First-principles data

Within r2SCAN+rVV10, a Ni atom (in C3NiO3; bonded to 3 C, and to O of the surface) of the adsorbed product of the step Ni(CO)4 → Ni(CO)3* + CO on (101) surface of α-cristobalite SiO$_2$ with a single-silanol density of 4.9 nm⁻² (adsorbed at a surface density of 0.61 × 10¹⁴ per cm²) (remark: the product may have lower forms) is found to have a minimum Ni–C bond length of 1.76 Å, a maximum Ni–C bond length of 1.78 Å, an adsorbate–surface Ni–O bond length of 2.16 Å and a height along the surface normal, measured from the adsorbate-free slab's topmost heavy atom of 1.4 Å. A Ni atom (in C3NiO3; bonded to 3 C, and to 3 W of the surface) of the adsorbed product of the step Ni(CO)4 → Ni(CO)3* + CO* on bare W(110) (coverage 0.88 per nm²) was studied in r2SCAN+rVV10 (remark: the product may have lower forms), where its minimum Ni–C bond length equals 1.78 Å, its maximum Ni–C bond length equals 1.93 Å, its minimum Ni–W bond distance to the substrate equals 2.60 Å, its max. Ni-W bond length (adsorbate-substrate) equals 2.66 Å and its height along the surface normal, measured from the adsorbate-free slab's topmost heavy atom equals 2.0 Å.